According to DFT (r2SCAN), Ag1 Li1 Mg2 in Fm-3m has a reflectance (450 nm) of 60 %, a reflectance (550 nm) of 15 %, a reflectance (633 nm) of 86 % and a reflectance (650 nm) of 88 %.
At the r²SCAN+rVV10 level, Pt2BiTe in P-3m1 shows a reflectance (450 nm) of 55 %, a reflectance (550 nm) of 64 %, a reflectance (633 nm) of 65 % and a reflectance (650 nm) of 66 %.